calcium zirconium sulfide (Ca2ZrS4) [Pbam]; r²SCAN; conduction-band density-of-states effective mass 1.3 m₀; 300 K effective density of conduction-band states NC 3.9e+19 cm^-3; energy separation to the next conduction band 0.00 eV; effective mass of holes 1.1 m₀; density of states effective mass of holes 1.1 m₀; Nv at room temperature 2.9e+19 cm^-3
cesium metatitanate (Cs2TiO3) [Cmcm]; r²SCAN; conduction-band density-of-states effective mass 2.0 m₀; 300 K effective density of conduction-band states NC 7.1e+19 cm^-3; energy separation to the next conduction band 0.29 eV; effective mass of holes 9.3 m₀; density of states effective mass of holes 6.7 m₀; Nv at room temperature 4.4e+20 cm^-3
rubidium terbium dysprosium oxide (Rb3TbDy2O6) [C2/m]; r²SCAN; conduction-band density-of-states effective mass 1.3 m₀; 300 K effective density of conduction-band states NC 3.8e+19 cm^-3; energy separation to the next conduction band 0.89 eV; effective mass of holes 2.3 m₀; density of states effective mass of holes 6.7 m₀; Nv at room temperature 4.3e+20 cm^-3
AgBi5Se8 [F-43m]; r2SCAN+rVV10; conduction-band density-of-states effective mass 0.98 m₀; 300 K effective density of conduction-band states NC 2.4e+19 cm^-3; energy separation to the next conduction band 0.39 eV; effective mass of holes 2.1 m₀; density of states effective mass of holes 7.9 m₀; Nv at room temperature 5.6e+20 cm^-3
calcium monoaluminate (CaAl2O4) [P6_3]; r²SCAN; conduction-band density-of-states effective mass 0.45 m₀; 300 K effective density of conduction-band states NC 7.5e+18 cm^-3; energy separation to the next conduction band 1.95 eV; effective mass of holes 3.8 m₀; density of states effective mass of holes 3.7 m₀; Nv at room temperature 1.8e+20 cm^-3
sodium iron hafnium sulfide (NaFeHfS3) [P-1]; r²SCAN; conduction-band density-of-states effective mass 2.1 m₀; 300 K effective density of conduction-band states NC 7.9e+19 cm^-3; energy of the next same-spin conduction band above the lowest conduction band 0.16 eV; effective mass of holes 2.9 m₀; density of states effective mass of holes 4.7 m₀; Nv at room temperature 2.6e+20 cm^-3
Mn3V(PO4)4 [Pm]; r2SCAN+U; conduction-band density-of-states effective mass 1.8 m₀; 300 K effective density of conduction-band states NC 6e+19 cm^-3; energy of the next same-spin conduction band above the lowest conduction band 0.20 eV; energy separation to the opposite-spin conduction band minimum 0.23 eV; effective mass of holes 12 m₀; density of states effective mass of holes 6.6 m₀
potassium cadmium oxide (K2Cd2O3) [P2_1/c]; r²SCAN; conduction-band density-of-states effective mass 0.25 m₀; 300 K effective density of conduction-band states NC 3.2e+18 cm^-3; energy separation to the next conduction band 3.65 eV; effective mass of holes 1.6 m₀; density of states effective mass of holes 1.7 m₀; Nv at room temperature 5.5e+19 cm^-3
RuO2 [Pa-3]; HSE06; conduction-band density-of-states effective mass 1.2 m₀; 300 K effective density of conduction-band states NC 3.2e+19 cm^-3; effective mass of holes 1.4 m₀; density of states effective mass of holes 2.4 m₀; Nv at room temperature 9.5e+19 cm^-3
cesium palladium platinum oxide (Cs2PdPt3O6) [R-3m]; r²SCAN; conduction-band density-of-states effective mass 10 m₀; 300 K effective density of conduction-band states NC 8.5e+20 cm^-3; energy separation to the next conduction band 0.00 eV; effective mass of holes 2.1 m₀; density of states effective mass of holes 4.8 m₀; Nv at room temperature 2.7e+20 cm^-3
barium indium arsenide (BaIn2As2) [P2_1/m]; r2SCAN+rVV10; conduction-band density-of-states effective mass 0.32 m₀; 300 K effective density of conduction-band states NC 4.6e+18 cm^-3; energy separation to the next conduction band 0.33 eV; effective mass of holes 0.63 m₀; density of states effective mass of holes 0.82 m₀; Nv at room temperature 1.9e+19 cm^-3
Mn2O(BO3) [P2_1/c]; r2SCAN+U; conduction-band density-of-states effective mass 13 m₀; 300 K effective density of conduction-band states NC 1.1e+21 cm^-3; energy of the next same-spin conduction band above the lowest conduction band 0.00 eV; effective mass of holes 7.6 m₀; density of states effective mass of holes 10 m₀; Nv at room temperature 7.9e+20 cm^-3